DFT results

compound & symmetry & method & result \\
\hline
Al$_2$Pd$_9$Sr & I4$_1$/amd & DFT-r2SCAN & average QTAIM atomic volume of Sr 18.0 Å^3; average QTAIM atomic volume of Pd 18.7 Å^3; average QTAIM atomic volume of Al 6.3 Å^3 \\
Ca2ZnWN4 & Pmn21 & DFT-r2SCAN & computed VBM–CBM gap 2.65 eV \\
IrMn$_3$La$_2$Si$_4$ & P$\bar{4}$m2 & DFT-r2SCAN & maximum ρλ over the transport axes 35.2 ×10⁻¹⁶ Ω m²; spin polarization of the current 3 % \\
Ga$_2$FeHf$_6$ & P$\bar{6}$2m & DFT-r2SCAN & elastic stiffness C11 193 GPa; elastic stiffness C12 96.5 GPa; elastic stiffness C13 85.8 GPa; elastic stiffness C33 158 GPa; elastic stiffness C44 80.2 GPa \\